Computed values

We ran HSE06-D3(BJ)//r2SCAN+rVV10 on the etch step (*O)3Si(OH) + H2O(g) → (*O)2Si(OH)2 + *OH (H2O breaking the Si-O back bond, with a neighbouring group of the surface as the proton's relay) on (101̄0) face of α-quartz SiO₂ carrying 7.6 vicinal silanol groups per nm² (simulation cell of 1.31 nm²) (remark: not checked against measurements) and found that its adsorption energy E_ads before reaction (negative = exothermic) is -0.63 eV, its product energy minus the sum of the isolated reactant energies is 1.46 eV and its product energy relative to the separated reactants at the best site found is -0.02 eV.